When monoclinic Cd2BeZnS2Se2 (space group Pm) is calculated with r2SCAN+D3(BJ)-ATM (remark: doubtful: it includes the strain energy of another functional's geometry), the enthalpy of mixing ΔH_mix from the Pmn21 end members CdZnSSe and CdBeSSe is 6.037 meV/atom.
We ran r2SCAN+D3(BJ) on monoclinic Cs4Sn4BrCl11 (space group Pm) (remark: doubtful) and found that its hole effective mass mh* harmonically averaged over directions is 2.976 m₀.